Calculated properties

bare α-Al2O3(0001), ordered monolayer of the alcohol C10H5F17O (R-OH → RO* + H*, R = 1H,1H,2H,2H-perfluorodecyl, H* on a surface anion), 3.41 molecules per nm², 2 per cell / r²SCAN+rVV10 on rev-vdW-DF2 geometries (remark: this kind of calculation missed its lab check; such changes were mostly too negative) / ΔΦ (vacuum level shift, no band bending) 1.11 eV
bare (110)-oriented molybdenum surface, ordered monolayer of the phosphonic acid C12H27O3P (R-PO(OH)2 → RPO3H* + ½ H2, R = dodecyl), grafting density 4.09 molecules/nm², 2 per simulation cell / BEEF-vdW on rev-vdW-DF2 geometries (remark: this kind of calculation missed its lab check; such changes were mostly too negative) / change in work function after coating (Δφ) -2.37 eV
hydrogen-terminated silicon (111) surface with a single hydrogen atom on every outermost silicon atom, ordered monolayer of the alkene C14H12 (Si-H* + R-CH=CH2 → Si-CH2CH2R*, R = biphenyl-4-yl), grafting density 3.91 molecules/nm², 2 per simulation cell / BEEF-vdW on rev-vdW-DF2 geometries (remark: this kind of calculation missed its lab check; such changes were mostly too negative) / ΔΦ (vacuum level shift, no band bending) -0.46 eV
bare monoclinic HfO2(-111), ordered monolayer of the carboxylic acid C11H5F17O2 (R-COOH → RCOO* + H*, R = 1H,1H,2H,2H-perfluorodecyl, H* on a surface anion), 2.29 molecules per nm², 1 per cell / optB88-vdW on rev-vdW-DF2 geometries (remark: this kind of calculation missed its lab check; such changes were mostly too negative) / ΔΦ (vacuum level shift, no band bending) -1.52 eV
clean monoclinic WO₃(001), ordered monolayer of the thiol C11H24S (R-SH → RS* + H*, R = undecyl, H* on a surface anion), grafting density 1.84 molecules/nm², 1 per simulation cell / optB88-vdW on rev-vdW-DF2 geometries (remark: this kind of calculation missed its lab check; such changes were mostly too negative; protons moved, so the layer isn't quite the equation's product) / ΔΦ (vacuum level shift, no band bending) -1.16 eV
bare (0001)-oriented ruthenium surface, ordered monolayer of the phosphonic acid C4H11O3P (R-PO(OH)2 → RPO3H* + ½ H2, R = butyl), grafting density 3.17 molecules/nm², 1 per simulation cell / r²SCAN+rVV10 on rev-vdW-DF2 geometries (remark: this kind of calculation missed its lab check; such changes were mostly too negative) / change in work function after coating (Δφ) -2.13 eV
bare (111)-oriented copper surface, ordered monolayer of the carboxylic acid C5H10O2 (R-COOH → RCOO* + ½ H2, R = butyl), grafting density 4.55 molecules/nm², 1 per simulation cell / BEEF-vdW on rev-vdW-DF2 geometries (remark: this kind of calculation missed its lab check; such changes were mostly too negative) / change in work function after coating (Δφ) -0.91 eV
clean monoclinic ZrO₂(1̄11), ordered monolayer of the thiol C2H6S (R-SH → RS* + H*, R = ethyl, H* on a surface anion), grafting density 2.25 molecules/nm², 1 per simulation cell / optB88-vdW on rev-vdW-DF2 geometries (remark: this kind of calculation missed its lab check; such changes were mostly too negative) / ΔΦ (vacuum level shift, no band bending) -0.75 eV
bare wurtzite ZnO(10-10), ordered monolayer of the phosphonic acid C8H19O3P (R-PO(OH)2 → RPO3H* + H*, R = octyl, H* on a surface anion), grafting density 2.39 molecules/nm², 2 per simulation cell / BEEF-vdW on rev-vdW-DF2 geometries (remark: this kind of calculation missed its lab check; such changes were mostly too negative; protons moved, so the layer isn't quite the equation's product) / ΔΦ (vacuum level shift, no band bending) 0.00 eV
uncoated TiN(100) substrate, ordered monolayer of the phosphonic acid C8H19O3P (R-PO(OH)2 → RPO3H* + ½ H2, R = octyl), grafting density 4.48 molecules/nm², 2 per simulation cell / rev-vdW-DF2 (remark: this kind of calculation missed its lab check; such changes were mostly too negative) / change in work function after coating (Δφ) 0.37 eV
α-cristobalite SiO₂(101) (4.9 single silanols/nm²), ordered monolayer of the silanetriol C11H26O3Si (O-H* + R-Si(OH)3 → O-Si(OH)2R* + H2O, R = undecyl), grafting density 2.45 molecules/nm², 1 per simulation cell / BEEF-vdW on rev-vdW-DF2 geometries (remark: this kind of calculation missed its lab check; such changes were mostly too negative; the silanes aren't cross-linked) / ΔΦ (vacuum level shift, no band bending) -0.03 eV
bare (110)-oriented tungsten surface, ordered monolayer of the alkyne C12H5F17 (R-C≡CH → RCC* + ½ H2, R = 1H,1H,2H,2H-perfluorodecyl), grafting density 2.83 molecules/nm², 1 per simulation cell / optB88-vdW on rev-vdW-DF2 geometries (remark: this kind of calculation missed its lab check; such changes were mostly too negative; noisy by about 0.05 eV) / change in work function after coating (Δφ) 0.39 eV
bare (101) surface of anatase TiO₂, ordered monolayer of the amine C6H7N (R-NH2 → RNH2*, R = phenyl), grafting density 5.17 molecules/nm², 2 per simulation cell / rev-vdW-DF2 (remark: this kind of calculation missed its lab check; such changes were mostly too negative) / ΔΦ (vacuum level shift, no band bending) -2.34 eV
bare (111)-oriented iridium surface, ordered monolayer of the thiol C18H38S (R-SH → RS* + ½ H2, R = octadecyl), grafting density 4.49 molecules/nm², 2 per simulation cell / optB88-vdW on rev-vdW-DF2 geometries (remark: this kind of calculation missed its lab check; such changes were mostly too negative; noisy by about 0.05 eV) / change in work function after coating (Δφ) -2.07 eV
bare (111)-oriented silver surface, ordered monolayer of the phosphonic acid C4H11O3P (R-PO(OH)2 → RPO3H* + ½ H2, R = butyl), grafting density 3.47 molecules/nm², 1 per simulation cell / r²SCAN+rVV10 on rev-vdW-DF2 geometries (remark: this kind of calculation missed its lab check; such changes were mostly too negative) / change in work function after coating (Δφ) -0.57 eV
bare Ta(110), ordered monolayer of the phosphonic acid C10H6F17O3P (R-PO(OH)2 → RPO3H* + ½ H2, R = 1H,1H,2H,2H-perfluorodecyl), 3.72 molecules per nm², 2 per cell / optB88-vdW on rev-vdW-DF2 geometries (remark: this kind of calculation missed its lab check; such changes were mostly too negative; noisy by about 0.05 eV) / change in work function after coating (Δφ) -1.62 eV
uncoated Cu₂O(111) substrate, ordered monolayer of the carboxylic acid C13H26O2 (R-COOH → RCOO* + H*, R = dodecyl, H* on a surface anion), grafting density 3.23 molecules/nm², 1 per simulation cell / rev-vdW-DF2 (remark: this kind of calculation missed its lab check; such changes were mostly too negative; a non-stoichiometric surface may be more stable; protons moved, so the layer isn't quite the equation's product; includes a rearrangement of the surface) / ΔΦ (vacuum level shift, no band bending) -1.15 eV
bare Au(111), ordered monolayer of the phosphonic acid C8H19O3P (R-PO(OH)2 → RPO3H* + ½ H2, R = octyl), 4.58 molecules per nm², 1 per cell / r²SCAN+rVV10 on rev-vdW-DF2 geometries (remark: this kind of calculation missed its lab check; such changes were mostly too negative; without the herringbone reconstruction) / change in work function after coating (Δφ) -1.02 eV
bare (0001)-oriented cobalt surface, ordered monolayer of the sulfonic acid C4H10O3S (R-SO3H → RSO3* + ½ H2, R = butyl), grafting density 4.76 molecules/nm², 1 per simulation cell / optB88-vdW on rev-vdW-DF2 geometries (remark: this kind of calculation missed its lab check; such changes were mostly too negative; noisy by about 0.05 eV) / change in work function after coating (Δφ) -0.74 eV
bare (111)-oriented platinum surface, ordered monolayer of the thiol C12H10S (R-SH → RS* + ½ H2, R = biphenyl-4-yl), grafting density 5 molecules/nm², 2 per simulation cell / rev-vdW-DF2 (remark: this kind of calculation missed its lab check; such changes were mostly too negative) / change in work function after coating (Δφ) -2.60 eV
bare (111)-oriented rhodium surface, ordered monolayer of the thiol C18H38S (R-SH → RS* + ½ H2, R = octadecyl), grafting density 4.6 molecules/nm², 2 per simulation cell / r²SCAN+rVV10 on rev-vdW-DF2 geometries (remark: this kind of calculation missed its lab check; such changes were mostly too negative) / change in work function after coating (Δφ) -1.66 eV